TASK gives an O vacancy near the interface of Al2O3 on In-terminated InP(001) (0.1 Å into the amorphous Al2O3 from interface 1, the upper cation-terminated (001) face of InP against Al2O3) (remark: one site in one model; shallow levels aren't counted; includes a wider rearrangement of the stack; a lower structure may be missing) an equilibrium trap charge state with the Fermi level at E_v of InP of 2 e and a charge state with the lowest formation energy for E_F at the CBM of InP of -1 e.
HSE06-D3(BJ)//r²SCAN+rVV10 predicts that the reaction NH3(g) + C2H5* → NH2* + C2H6(g) (exchange with a surface group; the molecule's H atom bonds to the surface group's C atom, and the rest of the molecule stays on the surface) at a surface In atom on otherwise hydrogen-covered InN(0001) surface (θ_H = 0.75 ML, neighbouring In site occupied by H, cell area 1.30 nm²) (remark: not checked against measurements; includes a rearrangement after desorption) has an energy of desorption of the gaseous product of -0.06 eV.
rev-vdW-DF2 gives the reaction Co(iPr-dad)2* → Co(CH3CH(CH3)NCHCNCH(CH3)CH3)(iPr-dad)* + H* on Si-terminated CoSi2(111) precovered with 6.1 Co per nm² (1.49 nm² cell, iPr-dad: 1,4-diisopropyl-1,4-diazabutadiene) (remark: this method missed its lab check on clean surfaces' barriers; it binds differently on the clean surface) a transition-state energy relative to that on the clean surface, both referenced to the gas phase of -2.74 eV.
PBEsol on HSE06 geometries predicts that a complex of a H interstitial defect and a Mg atom occupying a Ti lattice site (H_i–Mg_Ti) in anatase TiO2 (charge 0, spin 1/2, about Cs symmetry, nucleus: H with 1 O at 0.97 Å, part of the defect, 4.58 Å from the atom with the most spin) (remark: this charge is never the stable one) has an isotropic hyperfine constant a of the ¹H nucleus of -0.01 MHz, a ¹H dipolar hyperfine coupling T (A∥ = a_iso + 2T) of 0.61 MHz and a local spin population from Voronoi analysis of 0.000 electrons.
DD-PBE0 on HSE06 geometries predicts that a complex of a H interstitial defect and a Ti atom occupying a Mg lattice site (H_i–Ti_Mg) in Mg1 O1 (Fm-3m, No. 225) (charge 0, spin 1/2, about Cs symmetry, nucleus: Mg with 1 H at 1.84 Å and 6 O at 2.09 to 2.26 Å, 2.87 Å from the atom with the most spin, mean of 2 alike) (remark: the isotropic part lacks core polarization) has an A_iso(²⁵Mg) of 0.71 MHz and an axial component b of the ²⁵Mg hyperfine tensor (A_∥ = A_iso + 2b) of -0.23 MHz.
DFT-PBEsol predicts that wurtzite GaN co-doped with Zn (8.33% of cation sites) and Zr (8.33% of cation sites) (film orientation (0001), +2% biaxial strain, Ga40Zn4Zr4N48 simulation cell, one quasi-random structure) (remark: not checked against measurements) has an open-circuit longitudinal sound velocity along the c axis of 7.13 km/s.
r²SCAN-D4//ωB97X-D3(BJ) gives the gas-phase dissociative ionization e⁻ + Hf(NMe2)3(OAc) → Hf(NMe2)3 + OAc⁺ (rearranged) + 2 e⁻ (remark: not checked against measurements) an E_th (thermochemical, 0 K) of 13.50 eV.
DFT-r2SCAN predicts that an O atom (bonded to 3 In; 3.79 Å from the defect) at interstitial H (charge +1; as a hydroxyl; nearest metals In at 2.6 Å, In at 2.7 Å, In at 2.7 Å, In at 2.8 Å and In at 2.8 Å) in In-Zn-O in the amorphous phase (In:Zn at. ratio 5:1) (remark: such values missed their lab check; a learned potential made the glass) has a NQCC C_Q for ¹⁷O of 5.82 MHz and an asymmetry parameter η of the electric field gradient tensor of 0.24.